ordered Zr0.5Hf0.5GeSb (space group P4mm), lattice parameters set to ZrNbGe2Sb2 values by optB86b-vdW -> density of states within about 0.2 eV of the Fermi energy 0.335 states/eV per atom
ZnRu2B2 (space group P4/mbm), lattice parameters set to MgRu2B2 values by LDA -> density of states within about 0.2 eV of the Fermi energy 0.418 states/eV per atom
C54 TiSi2 (space group Fddd), +1.6% biaxial strain in the (100) plane, other dimensions held by LDA -> density of states within about 0.2 eV of the Fermi energy 0.391 states/eV per atom
B2 CoGa (space group Pm-3m), under uniaxial strain of +2% in the [001] direction, other dimensions fixed by LDA (remark: doubtful: the average over energy may be far from the value at the Fermi level itself, and can even change the other way) -> density of states within about 0.2 eV of the Fermi energy 0.664 states/eV per atom, average band velocity magnitude at E_F 2.791 10⁵ m/s
Au2Al (space group I4/mcm) by HSE (remark: doubtful) -> density of states within about 0.2 eV of the Fermi energy 0.175 states/eV per atom
VIrGa (space group I4mm) by GGA-PBEsol -> density of states within about 0.2 eV of the Fermi energy 0.771 states/eV per atom, average band velocity magnitude at E_F 2.952 10⁵ m/s, Voigt–Reuss–Hill shear modulus 96.78 GPa, VRH-averaged elastic modulus E 252.9 GPa, elastic constant C11 393.8 GPa, elastic constant C12 107.7 GPa
Fe2Ni2In (space group R-3m) by HSE12s -> density of states within about 0.2 eV of the Fermi energy 0.409 states/eV per atom, electron spin polarization in an energy window around E_F -52.46 %, highest spin magnetic moment among all atomic sites 3.472 μB
La2TaNb3Ir4 (space group C222) by HSE -> density of states within about 0.2 eV of the Fermi energy 0.536 states/eV per atom